With DFT (r2SCAN), we obtain for a neutral P vacancy defect (site 1 of 6) in AlIn6P6Sb in R3m (cell size N_atoms = 42) an average nearest-neighbor outward relaxation at the defect site of -0.312 Å and a maximum atomic displacement in the host lattice of 0.409 Å.
With DFT (LDA), we obtain for Ba3Mg6Cu2AgIn3 in Fmm2 (remark: doubtful: it includes the strain energy of another functional's geometry) an enthalpy of formation of -0.19 eV atom⁻¹.
With DFT (r2SCAN), we obtain for a neutral Ga self-interstitial in Sr-Mg-Ag-Ga compound Sr2MgAg4Ga3 in P-4m2 (cell size N_atoms = 30) a DOS within ~0.4 eV of E_F of 0.446 states/eV per atom.
Calculations on a neutral Nb vacancy defect (next to 12 Nb and 2 W) in Nb-W compound Nb5W in Cmmm (cell size N_atoms = 24) with DFT (r2SCAN) yield a DOS within ~0.4 eV of E_F of 1.148 states/eV per atom.
Calculations on a (111)-oriented surface of L12 Al3Dy (d_slab = 9.7 Å) with DFT (r2SCAN) yield an electron work function of 3.72 eV.
With hybrid DFT (HSE06), we obtain for GeSi2 in Pmna (remark: doubtful) a calculated largest gap near E_F of 1.025 eV and a calculated highest occupied to lowest unoccupied eigenvalue gap of 1.025 eV.
Calculations on a (010)-oriented surface of Ca3Cu2O5 (calcium copper oxide) in Immm (d_slab = 3.8 Å) with DFT (PBEsol) yield a DOS within ~0.2 eV of E_F of 0.550 states/eV per atom.
With r2SCAN+D3(BJ), we obtain for a neutral S vacancy (site 2 of 3) in Pt2S3Se in Pm (24-atom cell) an average nearest-neighbor outward relaxation at the defect site of -0.022 Å and a maximum atomic displacement in the host lattice of 0.096 Å.
Calculations on a (10-10)-oriented surface of Y-Pt-Sn compound YPtSn in P-62m (d_slab = 19.3 Å) with hybrid DFT (HSE06) yield a DOS within ~0.2 eV of E_F of 0.358 states/eV per atom.
With hybrid DFT (HSE06), we obtain for a film, in (001) orientation, of Ag-Cu compound Ag4Cu5 (t_film ≈ 12 Å, surface ∥ parent {531}_cubic, outermost Ag → Rh) a DOS within ~0.2 eV of E_F of 0.284 states/eV per atom.
Calculations on a neutral As vacancy (site 2 of 3) in GaAl6As7 in R3 (56-atom cell) with sX-LDA yield a calculated largest gap near E_F of 1.044 eV, a total spin moment per cell of 1 Bohr magnetons and a largest local magnetic moment (spin contribution) of 0.242 Bohr magnetons.
Calculations on Cl substituting for Se in UOSe in P4/nmm (25% Cl) with rev-vdW-DF2+U (remark: doubtful) yield a DOS within ~0.4 eV of E_F of 0.279 states/eV per atom and a spin polarization around the Fermi energy of 84.02 %.